Calculated properties

Within r2SCAN meta-GGA, the (001) surface of YCo2Cu3 [Pmma] is found to have a surface energy of 1.61 J m⁻². Sr5O3 [Cmcm] was studied in r2SCAN meta-GGA, where its volume per atom equals 25.6 Å^3/atom. Within HSE06 hybrid DFT, MnBiO<sub>2</sub>F [Cm, no. 8] is found to have a calculated E<sub>gap</sub> of 2.22 eV. InNiCr<sub>2</sub> [R-3m, no. 166] was studied in r2SCAN meta-GGA, where its E<sub>f</sub> equals -0.05 eV/atom.